First-principles data

Q: What does PBE0-D3(BJ) give for the gas-phase reaction NiCl2(NH2Me) → NiCl2 + MeNH2?
A: The Ni-L bond length in the reactant (L = leaving ligand, bound through N) is 2.018 Å, the total bond order to the leaving ligand (Wiberg-Mayer analysis) is 0.34, the relaxed stretching force constant of the bond being broken is 136 N/m, the Bader charge of the leaving ligand in the reactant is 0.18 e and the De (frozen fragment geometries) is 154 kJ mol⁻¹.